Computed values

revPBE predicts that the (11-20) surface of TiV3Al2C2 [P3m1] (4.4 Å film) has a density of states within about 0.2 eV of the Fermi level of 0.540 states/eV per atom.
DFT (PBE) gives TaNbP2(11-20) surface [P-6m2, #187] (5.0 Å thick film) a density of states within about 0.2 eV of the Fermi level of 0.965 states/eV per atom.